Computed values

Compound; Space group; System; Method; Surface energy σ [J/m²]
Fe₂CoCu(102) slab; P4/mmm; -; r2SCAN; 2.19
Cs₂CdGe₄(011) slab; Fddd; -; r2SCAN; 0.12
hexagonal perovskite cesium magnesium chloride(11-20) slab; -; -; r2SCAN; 0.19
Co₃Si₅(10-1) slab; C2/m; NM calculation; r2SCAN; 1.67